{"compound": "Mn3B", "space_group": "Cmcm, no. 63", "method": "MACE-MPA-0 (machine-learned potential)", "heat of formation [eV atom⁻¹]": -0.34}